| Compound | Space group | Case | Functional | Phonon frequency at which cumulative κ_lat reaches 50% of the total [cm^-1] | Phonon frequency at which cumulative κ_lat reaches 90% of the total [cm^-1] |
|---|---|---|---|---|---|
| kyanite-type Al2GeO5 | - | 300 K | r2SCAN meta-GGA | 94 | 178 |
| Sr2TiO3F2 | P4/nmm | at 300 K | r2SCAN meta-GGA | 82 | 396 |
| NiO6TeTi | P-31c, no. 163 | 300 K | r2SCAN+U | 72 | 195 |
| Br5PSr4 | C2/m, no. 12 | 300 K | r2SCAN+rVV10 | 41 | 109 |